Computed values

r2SCAN+rVV10 gives BiIIn2Se4 (Pnma) an energy above hull of 0.0 meV/atom, a cohesive energy of 3.12 eV/atom, a density of 6.19 g/cm³ and a formation energy with spin-orbit coupling of -0.573 eV/atom.